Computed values

With vdW-DF-C09, we obtain for the (11$\bar{2}$0) rhombohedral CoPdNi$_5$ surface in R3m, no. 160 (t$_{film}$ = 6.3 Å) a WF of 4.47 eV.